{"compound": "wadeite-type Rb2SnSi3O9", "system": "at a temperature of 600 K", "method": "DFT (r2SCAN)", "intragrain lattice thermal conductivity along a for a grain size of 100 nm [W/m-K]": 1.3, "κL ∥ b (within one 100 nm grain) [W/m-K]": 1.3, "intragrain lattice thermal conductivity along c for a grain size of 100 nm [W/m-K]": 1.6}
{"compound": "β1-K2ThF6", "system": "at a temperature of 300 K", "method": "DFT (r2SCAN)", "intragrain lattice thermal conductivity along a for a grain size of 100 nm [W/m-K]": 1.0, "κL ∥ b (within one 100 nm grain) [W/m-K]": 1.0, "intragrain lattice thermal conductivity along c for a grain size of 100 nm [W/m-K]": 2.4}
{"compound": "orthorhombic Sr2YAlS5", "space_group": "No. 36", "system": "at a temperature of 600 K", "method": "DFT (r2SCAN)", "intragrain lattice thermal conductivity along a for a grain size of 100 nm [W/m-K]": 1.9, "κL ∥ b (within one 100 nm grain) [W/m-K]": 0.60, "intragrain lattice thermal conductivity along c for a grain size of 100 nm [W/m-K]": 0.74}
{"compound": "Cu2NiSiS4", "space_group": "Fmm2", "system": "at 600 K", "method": "DFT (r2SCAN)", "intragrain lattice thermal conductivity along a for a grain size of 100 nm [W/m-K]": 2.1, "κL ∥ b (within one 100 nm grain) [W/m-K]": 2.2, "intragrain lattice thermal conductivity along c for a grain size of 100 nm [W/m-K]": 1.8}
{"compound": "orthorhombic Ba2Y3Si2O8F5", "space_group": "No. 32", "system": "at a temperature of 300 K", "method": "DFT (r2SCAN)", "intragrain lattice thermal conductivity along a for a grain size of 100 nm [W/m-K]": 1.4, "κL ∥ b (within one 100 nm grain) [W/m-K]": 1.3, "intragrain lattice thermal conductivity along c for a grain size of 100 nm [W/m-K]": 1.1}
{"compound": "MgMnSbO6", "space_group": "P-31c", "system": "at 600 K", "method": "r2SCAN+U", "remark": "metallic, and in good metals electrons carry most of the heat; the lattice part leaves out scattering by electrons, so may be too high", "intragrain lattice thermal conductivity along a for a grain size of 100 nm [W/m-K]": 2.5, "κL ∥ b (within one 100 nm grain) [W/m-K]": 2.5, "intragrain lattice thermal conductivity along c for a grain size of 100 nm [W/m-K]": 1.7}
{"compound": "tetragonal ReGaSi", "space_group": "No. 129", "system": "at a temperature of 300 K", "method": "DFT (r2SCAN)", "intragrain lattice thermal conductivity along a for a grain size of 100 nm [W/m-K]": 12, "κL ∥ b (within one 100 nm grain) [W/m-K]": 12, "intragrain lattice thermal conductivity along c for a grain size of 100 nm [W/m-K]": 6.6}
{"compound": "LiCaSb", "space_group": "Pnma", "system": "at 600 K", "method": "DFT (r2SCAN)", "intragrain lattice thermal conductivity along a for a grain size of 100 nm [W/m-K]": 1.5, "κL ∥ b (within one 100 nm grain) [W/m-K]": 1.6, "intragrain lattice thermal conductivity along c for a grain size of 100 nm [W/m-K]": 1.2}
{"compound": "trigonal LaPdSbO6", "space_group": "No. 149", "system": "at a temperature of 300 K", "method": "DFT (r2SCAN)", "intragrain lattice thermal conductivity along a for a grain size of 100 nm [W/m-K]": 6.7, "κL ∥ b (within one 100 nm grain) [W/m-K]": 6.7, "intragrain lattice thermal conductivity along c for a grain size of 100 nm [W/m-K]": 4.9}
{"compound": "tetragonal RbGdTe4", "space_group": "No. 125", "system": "at a temperature of 300 K", "method": "r2SCAN+rVV10", "intragrain lattice thermal conductivity along a for a grain size of 100 nm [W/m-K]": 1.4, "κL ∥ b (within one 100 nm grain) [W/m-K]": 1.4, "intragrain lattice thermal conductivity along c for a grain size of 100 nm [W/m-K]": 0.47}
{"compound": "rhombohedral Ba3AgBiO6", "space_group": "No. 167", "system": "at a temperature of 300 K", "method": "DFT (r2SCAN)", "intragrain lattice thermal conductivity along a for a grain size of 100 nm [W/m-K]": 1.1, "κL ∥ b (within one 100 nm grain) [W/m-K]": 1.1, "intragrain lattice thermal conductivity along c for a grain size of 100 nm [W/m-K]": 1.6}
{"compound": "tetragonal LaYZn2As2O2", "space_group": "No. 99", "system": "at a temperature of 600 K", "method": "DFT (r2SCAN)", "intragrain lattice thermal conductivity along a for a grain size of 100 nm [W/m-K]": 2.7, "κL ∥ b (within one 100 nm grain) [W/m-K]": 2.7, "intragrain lattice thermal conductivity along c for a grain size of 100 nm [W/m-K]": 0.77}
{"compound": "tetragonal NbO(PO4)", "space_group": "No. 85", "system": "at a temperature of 300 K", "method": "DFT (r2SCAN)", "intragrain lattice thermal conductivity along a for a grain size of 100 nm [W/m-K]": 7.9, "κL ∥ b (within one 100 nm grain) [W/m-K]": 7.9, "intragrain lattice thermal conductivity along c for a grain size of 100 nm [W/m-K]": 4.8}
{"compound": "orthorhombic Mg2GaO2(BO3)", "space_group": "No. 55", "system": "at a temperature of 300 K", "method": "DFT (r2SCAN)", "intragrain lattice thermal conductivity along a for a grain size of 100 nm [W/m-K]": 5.3, "κL ∥ b (within one 100 nm grain) [W/m-K]": 5.0, "intragrain lattice thermal conductivity along c for a grain size of 100 nm [W/m-K]": 14}
{"compound": "monoclinic ScSbSe3", "space_group": "No. 11", "system": "at a temperature of 600 K", "method": "r2SCAN+rVV10", "intragrain lattice thermal conductivity along a for a grain size of 100 nm [W/m-K]": 1.5, "κL ∥ b (within one 100 nm grain) [W/m-K]": 2.4, "intragrain lattice thermal conductivity along c for a grain size of 100 nm [W/m-K]": 0.34}
{"compound": "triclinic AuSc3O6", "space_group": "No. 2", "system": "at a temperature of 300 K", "method": "DFT (r2SCAN)", "intragrain lattice thermal conductivity along a for a grain size of 100 nm [W/m-K]": 5.9, "κL ∥ b (within one 100 nm grain) [W/m-K]": 5.2, "intragrain lattice thermal conductivity along c for a grain size of 100 nm [W/m-K]": 3.9}